First-principles data

crystal & case & method & remark & result \\
\hline
an O vacancy with added 2 F near the interface of HfO2/SiO2 on Si(001) (model 2) & 0.0 Å into the Si from interface 1, the upper (001) face of Si against SiO2 & HISS & one site in one model; one charge is only metastable; the same calculation in HSE06 missed its lab check & transition level above valence band of Si (+2/0) -0.03 eV; transition level above valence band of Si (+1/0) -0.68 eV \\
regular Si-Si bond with an added F atom near the Si$_4$O$_5$N$_2$/Si(001) interface & 0.1 Å from interface 2 on the amorphous Si$_4$O$_5$N$_2$ side & HISS & one site in one model; the defect moves or rebonds away from this site; includes a wider rearrangement of the stack; its depth differs with its charge; the same calculation in HSE06 missed its lab check & transition level above valence band of Si (0/-1) 0.97 eV \\
Al$_2$O$_3$/Si(001) interface with a nearby oxygen vacancy & depth 0.5 Å in the amorphous Al$_2$O$_3$ from interface 2, the bottom (001) face of Si against Al$_2$O$_3$, site with 1 Al + 1 Si neighbours & r2SCAN meta-GGA & one site in one model; one charge is only metastable; includes a wider rearrangement of the stack; the same calculation in HSE06 missed its lab check & transition level above valence band of Si (+1/0) -1.24 eV \\
near-interface H interstitial in Si$_3$N$_4$/Si(111) & 3.1 Å from interface 2 in a-Si$_3$N$_4$, bonded to 2 Si for q = +1 and to 1 Si for q = -1 & TASK & one site in one model; includes a wider rearrangement of the stack; not converged with the cell's size; its depth differs with its charge; the same calculation in HSE06 missed its lab check & transition level above valence band of Si (+1/-1) 0.95 eV \\
interstitial Si near the interface of SiO2 on Si(001) (model 3) & 2.3 Å from interface 1 on the a-SiO$_2$ side, q = +2: 2 O + 2 Si neighbours, q = -2: 3 Si neighbours & TASK & one site in one model; one charge is only metastable; includes a wider rearrangement of the stack; the defect moves or rebonds away from this site; not converged with the cell's size; its depth differs with its charge; the same calculation in HSE06 missed its lab check & transition level above valence band of Si (+2/0) -1.16 eV; transition level above valence band of Si (+1/0) -2.14 eV; transition level above valence band of Si (0/-1) 2.83 eV; transition level above valence band of Si (0/-2) 2.45 eV \\
H_i near the interfaces of ZrO$_2$ with a SiO$_2$ interlayer on Si(001) & 2.7 Å into amorphous SiO$_2$ from interface 3 (second SiO$_2$/ZrO$_2$ interface), bonded to 1 O at charge +1 and to 1 Si at charge -1 & r2SCAN meta-GGA & one site in one model; not converged with the cell's size; the same calculation in HSE06 missed its lab check & transition level above valence band of Si (+1/-1) 0.16 eV \\
Si$_2$N$_2$O/Si(001) interface with a nearby oxygen vacancy & 1.9 Å from interface 1 in a-Si$_2$N$_2$O, coordinated by 2 Si & HSE06 hybrid DFT & one site in one model; one charge is only metastable; this method missed its lab check & transition level above valence band of Si (+2/0) -0.79 eV; transition level below conduction band of Si (+2/0) 1.91 eV; transition level above valence band of amorphous Si2N2O (+2/0) 0.78 eV; transition level below conduction band of amorphous Si2N2O (+2/0) 4.23 eV; transition level above valence band of Si (+1/0) -2.06 eV; transition level below conduction band of Si (+1/0) 3.19 eV \\
O vacancy with added F near the HfO$_2$/Si(001) interface & located 1.1 Å into the amorphous HfO$_2$ film from interface 1, the upper (001) silicon surface & HISS & one site in one model; one charge is only metastable; includes a wider rearrangement of the stack; the same calculation in HSE06 missed its lab check & transition level above valence band of Si (+1/0) 2.07 eV \\
O vacancy near an interface of the Hf$_{0.5}$Zr$_{0.5}$O$_2$/SiO$_2$/Si(001) stack & in the a-Hf$_{0.5}$Zr$_{0.5}$O$_2$ film, 1.7 Å past its first interface with SiO$_2$ (interface 2 of the stack), site's bonded neighbours: 3 Hf & r2SCAN meta-GGA & one site in one model; a metastable level in HSE06; the same calculation in HSE06 missed its lab check & transition level above valence band of Si (+1/0) 0.38 eV \\